1. Ti<sub>3</sub>MoN<sub>2</sub> [Imm2]: r²SCAN atomic volume 12.5 A^3/atom
2. chalcopyrite CdSiAs<sub>2</sub>: PET-MAD-S 1.6 (machine-learned potential) enthalpy of formation -0.20 eV per atom [lab value: formation enthalpy = -74.5 kJ/mol]
3. GeTe [Ibam]: rev-vdW-DF2 enthalpy of formation 0.08 eV per atom [lab value: GeTe (R3m): formation enthalpy = -32.64 kJ/mol (298 K)]
4. Hf<sub>2</sub>S [P6<sub>3</sub>/mmc], (10-10) surface plane, 5.8 Å thick film: PBEsol vacuum work function 4.02 eV